Simulation summary

the reaction NH3* → NH2* + H* on Ru(0001) precovered with 9.8 CO per nm², 1.02 nm² cell; r2SCAN+rVV10//rev-vdW-DF2 (remark: the same calculation in rev-vdW-DF2 missed its lab check on clean surfaces' barriers; any barrier to entering the layer is left out); transition-state energy referenced to the vapour-phase reactant: -0.04 eV
splitting of Al(CH<sub>3</sub>)<sub>3</sub>Cl* into co-products Al(CH<sub>3</sub>)<sub>2</sub>Cl* and CH<sub>3</sub>* on the (100) face of rhodium; r2SCAN+rVV10//rev-vdW-DF2 (remark: the same calculation in rev-vdW-DF2 missed its lab check; further bonds break past the saddle); forward activation barrier from the adsorbed reactant: 0.12 eV
MgO (Fm-3m), Hg on Mg's site, charge +1, spin 1/2, about D4h symmetry, nucleus: O with 5 Mg at 1.99 to 2.12 Å and 1 Hg at 2.29 Å, 2.29 Å from the atom with the most spin, mean of 2 alike; hybrid DFT (HSE06); net p-electron spin within the atom's projector augmented-wave sphere: -0.014 electrons
gaseous Hf(OMe)4(py)⁺, doublet, cation of: tetramethoxo(pyridine)hafnium; ωB97X-D3(BJ); stockholder (Hirshfeld) charge on Hf: 0.82 e; lowest charge on any coordinated methoxy group from Hirshfeld population analysis: -0.17 e; most positive Hirshfeld (stockholder) charge on a coordinated methoxy group: 0.27 e; HPA charge on the py ligand: 0.40 e; Hf Hirshfeld spin population: 0.01; minimum Hirshfeld spin on an individual OCH₃ fragment: 0.00
a bilayer of GaSe-type Ga2SeTe (Se-Ga-Ga-Te from the bottom) on ZrSe2 in AbC BaaB stacking, sites lettered from the bottom, anions in capitals, strained to a common lattice; r2SCAN+rVV10 (remark: not checked against measurements); computed band gap: 0.30 eV
N(CH<sub>3</sub>)<sub>2</sub> ligand loss, Al(N(CH<sub>3</sub>)<sub>2</sub>)2(C5H4Et)(ads) → Al(N(CH<sub>3</sub>)<sub>2</sub>)(C5H4Et)(ads) + N(CH<sub>3</sub>)<sub>2</sub>(ads), on the Al-terminated NiAl(100) surface; harmonic transition-state theory on optB88-vdW//rev-vdW-DF2 (remark: the same calculation in rev-vdW-DF2 missed its lab check on barriers; an adsorbate's ring lies on the surface, and has nearly left its metal); decadic logarithm of the forward rate coefficient in s⁻¹ at 200 °C: 4.6; decadic logarithm of the forward rate coefficient in s⁻¹ at 300 °C: 6.1; decadic logarithm of the forward rate coefficient in s⁻¹ at 400 °C: 7.2; log10(k<sub>rev</sub>/s⁻¹) at 300 °C, per site at unit coverages: 3.6
wurtzite-type Al<sub>0.67</sub>Sc<sub>0.33</sub>N(0001) capacitor with Ti-terminated TiN(111) electrodes at zero bias, 8 cation planes thick, ordered alloy with zigzag chains of the rarer cation, rock-salt TiN strained to fit the film, single domain, with Si in place of all the outermost cations at its top interface, polarized toward the top interface, at the interface that the polarization points toward; r2SCAN+rVV10 (remark: not checked against measurements; the electrode is strained by up to 5.6%; the film reconstructed here); number of contacts from film N to electrode Ti, normalized by interface area: 3.6 per nm²; closest N(film)···Ti(electrode) contact: 2.47 Å; average N(film)–Ti(electrode) contact distance: 2.47 Å; number of contacts from film Si to electrode Ti, normalized by interface area: 32.6 per nm²; closest Si(film)···Ti(electrode) contact: 2.53 Å; average Si(film)–Ti(electrode) contact distance: 2.67 Å
zinc-blende CdS, Li at an interstitial site, chemical potentials referenced to the elemental phases; rev-vdW-DF2 with HSE06 band edges (remark: a lower state may be missing; not checked against measurements); formation energy (E<sub>F</sub> = E<sub>g</sub>/2): -1.73 eV; ground-state defect charge for E<sub>F</sub> − E<sub>V</sub> = E<sub>g</sub>/2: 1 e
Si-Si bond cleavage in Si(SiH<sub>3</sub>)(OH)<sub>2</sub>-SiH<sub>3</sub> (a cluster model of silicon) by HF<sub>2</sub>⁻ in aqueous solution, 1 extra explicit H2O, etchant concentration 1 mol/L, stepwise via adduct; ωB97M-V/SMD//B3LYP-D4 (remark: this method missed its lab check; with so few waters the separated reactants lie too high, so the etchant seems too reactive); electronic energy change on forming the reactant complex from the isolated reactants: -48.9 kJ/mol; electronic energy of intermediate 1 (adduct) referenced to the infinitely separated reactants: -38.8 kJ/mol; ΔE<sub>el</sub>(TS2, Si–Si cleavage) vs. separated reactants: -7.4 kJ/mol; electronic energy change from the isolated reactants to the second intermediate (bond cleaved, center bearing a new group): -21.3 kJ/mol; electronic energy of TS3 (2 H transfers) relative to the separated reactants: -10.3 kJ/mol; product complex (PC) electronic energy relative to infinitely separated reactants: -160.3 kJ/mol
wurtzite AlN (P63mc), interstitial Al, net spin 0 μB at charge +3 and 1 μB at charge +2, in a metastable form at charge +2; hybrid DFT (HSE06) (remark: one charge is never the lowest (negative U); from an extrapolated curve; such values missed their lab check); relaxation energy in charge state +2, from the equilibrium geometry of charge state +3: 1.41 eV
amorphous 4:1:1 indium-gallium-zinc oxide, O atom (bonded to 2 In and 1 Ga; 3.57 Å from the defect) at an O vacancy holding one H (charge -1; as H on metal; the missing O was bonded to 2 In, 1 Ga and 1 Zn; nearest metals In at 1.7 Å, Ga at 1.8 Å, Zn at 2.3 Å, In at 2.5 Å and Zn at 3.8 Å); LAK on r2SCAN geometries (remark: such values missed their lab check; a learned potential made the glass; metals trap two of the electrons, and in HSE06 such forms are almost never as stable as charge +1); C_Q(¹⁷O): 4.43 MHz
reaction Mo(C6H6)2(g) + 2 SiH3N(CH3)2(g) → MoSi2(s) + C6H6(g) + 2 CH3NCH2(g) + 3 C2H2(g) + 4 H2(g); RPBE//rev-vdW-DF2 (remark: this method missed its lab check, putting depositions too far uphill); electronic energy change of the reaction, ΔE: 5.76 eV; Gibbs free energy change at 200 °C for gaseous reactants and products each at 1 bar: 0.29 eV; Gibbs free energy change at 300 °C for gaseous reactants and products each at 1 bar: -0.70 eV; Gibbs free energy change at 400 °C for gaseous reactants and products each at 1 bar: -1.70 eV
hydroxylated monoclinic ZrO<sub>2</sub>(-111) surface (4.5 bridging OH/nm²), surface Zr atom (bonded to 6 O, and to O of the adsorbate; 1.6 Å below the adsorbate-free surface's top heavy atom) beside intact adsorbed CO2, adsorbate coverage of 0.75 per nm²; r2SCAN ΔSCF on r2SCAN+rVV10 geometries (remark: its lab check passed, but had no case like this; its calibration, in a metal, may not carry over; a bond of the surface opens; less sure for a transition metal in a compound); BE(Zr 3d5/2) relative to E<sub>vac</sub> of the surface prior to adsorption (single-line experimental calibration): 186.18 eV
reaction Ni(iPr-dad)2* → Ni(iPr-dad)* + iPr-dad* on Ni/Si-terminated NiSi(111) precovered with 3.9 I per nm², 1.54 nm² cell, iPr-dad: 1,4-diisopropyl-1,4-diazabutadiene; r2SCAN+rVV10//rev-vdW-DF2 (remark: the same calculation in rev-vdW-DF2 missed its lab check on clean surfaces' barriers; a lower path may have been missed; any barrier to entering the layer is left out); transition-state energy referenced to the vapour-phase reactant: -0.62 eV
aqueous cleavage of the Ge-O bond of Ge(GeH3)3-OGeH3 (a cluster model of germanium's native oxide) by HF with H3O⁺, associative route in 1 M pre-associated etchant with 3 extra explicit solvent waters; ωB97M-V/C-PCM//B3LYP-D4 (remark: this method missed its lab check); free energy of TS1 (Ge–F formation with H transfer) relative to the isolated reactants at 25 °C: 17.6 kJ/mol; G(adduct intermediate) − G(separated reactants) at 25 °C: 14.0 kJ/mol; Gibbs energy ΔG of the post-reactive complex relative to the reactants at infinite separation (25 °C): 12.9 kJ/mol
alpha-quartz SiO<sub>2</sub>, pair made of F replacing O and H at an interstitial site, spin state with total moment 1 μB for defect charge +1 and 0 μB for defect charge 0; HISS (remark: one charge is never the lowest (negative U); such values missed their lab check); relaxation energy in charge state 0, from the equilibrium geometry of charge state +1: 4.47 eV
p(2×2) asymmetric-dimer phase of bare Ge(100), gain peak (mostly the antisymmetric deformation of CH3 bonded to Si) in the infrared difference spectrum (after less before, reacting groups only, field normal to the surface, 20 cm-1 line width) of the step SiMe3(NMe2) → SiMe3* + NMe2*, 1.3 nm² supercell; r2SCAN+rVV10 (remark: not checked against measurements; the product may have lower forms); per-cell gain in infrared absorption intensity, given as that of one equally tall line: 5.3 km/mol
Zr_Cu substitutional defect at the Σ5 (310)[001] symmetric tilt GB in CuAl<sub>2</sub> (θ), A = 0.91 nm² per solute; RPBE (remark: not checked against measurements; a lower, rearranged form isn't counted; may depend strongly on the coverage); segregation energy at the most stable site, relative to a substitutional site in bulk CuAl<sub>2</sub> (negative = favorable segregation): -1.08 eV
surface reaction MoO<sub>2</sub>Br<sub>2</sub>* → MoO<sub>2</sub>Br* + Br* on silicon-terminated Mo<sub>3</sub>Si(110) precovered with 7.4 CH<sub>3</sub>/nm², 1.35 nm² surface supercell; RPBE//rev-vdW-DF2 (remark: the layer has a lower arrangement that the search missed; the surface itself rearranges; the layer rearranges into a higher form than its reference, and a lower one may exist); transition-state energy referenced to the vapour-phase reactant: 3.43 eV; transition-state destabilization relative to the clean surface, both energies referenced to the gas (positive = less stable): 4.50 eV
bare Ta(110), ordered monolayer of the sulfonic acid C10H5F17O3S (R-SO3H → RSO3* + ½ H2, R = 1H,1H,2H,2H-perfluorodecyl), 2.61 molecules per nm², 1 per cell; rev-vdW-DF2 (remark: this kind of calculation missed its lab check; such tilts were far too large); tilt angle of the tails relative to the surface normal: 50 °
gaseous Co(acac)(C4H6), name: (acetylacetonato)(butadiene)cobalt; ωB97M-V without VV10//ωB97X-D3(BJ) (remark: not checked against measurements; spin-contaminated); mean static electronic polarisability: 22.1 Å3
WN (Pm-3m, No. 221), O at an interstitial site, ground-state site, O displaces host N from its site, 4-fold W coordination, ejected N off the lattice, O supplied by H<sub>2</sub>O, H<sub>2</sub> released; DFT (r2SCAN) (remark: not checked against measurements; the lowest interstitial has a host atom off its site, which may take a high barrier to reach; in the undisturbed crystal it would dissolve less, bind to vacancies much more strongly and perhaps move faster); solution energy without ZPE correction: 0.34 eV; solution energy E<sub>sol</sub> including zero-point energy: 0.12 eV
amorphous In-Ga-Zn oxide (In:Ga:Zn = 1:4:1), O atom (bonded to 1 Ga and 2 Zn; 1.68 Å from the defect) at interstitial H (charge -1; as a hydroxyl; nearest metals Ga at 2.4 Å, Zn at 2.5 Å, Ga at 2.8 Å, In at 2.8 Å and Zn at 3.0 Å); DFT (r2SCAN) (remark: such values missed their lab check; a learned potential made the glass; metals trap two of the electrons, and in HSE06 such forms are almost never as stable as charge +1); C_Q(¹⁷O): -2.54 MHz; electric field gradient asymmetry parameter: 0.72
hexagonal GaN, pair made of Cd replacing Ga and interstitial Ga, charge +1, spin 1/2, about Cs symmetry, nucleus: Ga with 3 N at 1.93 to 2.02 Å, 1 Cd at 2.43 Å and 5 Ga at 2.46 to 2.60 Å, part of the defect and with the most spin; r2SCAN on HSE06 geometries (remark: this charge is never the stable one); e²qQ/h for ⁶⁹Ga: -20.5 MHz; spin-up minus spin-down electron count in the atom's Voronoi cell: 0.313 electrons